Simulation summary

an optimally tuned hybrid (PBE-based, with a spin-orbit correction) predicts that orthorhombic Ca(OH)I in Pnma, orthorhombic has a theoretical E_g^dir − E_g (optimally tuned hybrid) of 0.00 eV.
an optimally tuned hybrid (PBE-based, with a spin-orbit correction) predicts that cubic NaLiBa2H6 in Fm-3m, cubic has a theoretical E_g^dir − E_g (optimally tuned hybrid) of 0.00 eV.
an optimally tuned hybrid (PBE-based) predicts that MgO has a theoretical E_g^dir − E_g (optimally tuned hybrid) of 0.00 eV, a tuned percentage of short-range HF exchange of 34.4 % and a spread of the Wannier function used for tuning of 0.88 Å².
an optimally tuned hybrid (PBE-based, with a spin-orbit correction) predicts that CaYAlO4 in I4mm has a theoretical E_g^dir − E_g (optimally tuned hybrid) of 0.59 eV.
an optimally tuned hybrid (PBE-based, with a spin-orbit correction) gives monoclinic La2O2(SO4) in C2/c, monoclinic a theoretical E_g^dir − E_g (optimally tuned hybrid) of 0.18 eV.
an optimally tuned hybrid (PBE-based, with a spin-orbit correction) predicts that tetragonal ZnAl2Te4 in I-4, tetragonal has a theoretical E_g^dir − E_g (optimally tuned hybrid) of 0.03 eV.
an optimally tuned hybrid (PBE-based, with a spin-orbit correction) gives Cd4BeTe5 in Imm2 a theoretical E_g^dir − E_g (optimally tuned hybrid) of 0.00 eV.
an optimally tuned hybrid (PBE-based, with a spin-orbit correction) gives trigonal K2PtF6 in P-3m1, trigonal a theoretical E_g^dir − E_g (optimally tuned hybrid) of 0.01 eV.
an optimally tuned hybrid (PBE-based, with a spin-orbit correction) gives MgZn2(CO3)3 in C2/c a theoretical E_g^dir − E_g (optimally tuned hybrid) of 0.28 eV.
an optimally tuned hybrid (PBE-based, with a spin-orbit correction) gives tetragonal LiYTe2 in I4_1/amd, tetragonal a theoretical E_g^dir − E_g (optimally tuned hybrid) of 0.00 eV.
an optimally tuned hybrid (PBE-based, with a spin-orbit correction) gives chalcopyrite LiInTe2 a theoretical E_g^dir − E_g (optimally tuned hybrid) of 0.00 eV.
an optimally tuned hybrid (PBE-based, with a spin-orbit correction) gives hexagonal CsBr2F in P-6m2, hexagonal a theoretical E_g^dir − E_g (optimally tuned hybrid) of 0.00 eV.